Computed values

With DFT (PBEsol), we obtain for Be4CoAl (F-43m) an optical anisotropy Δn (n_e − n_o) of 0.000.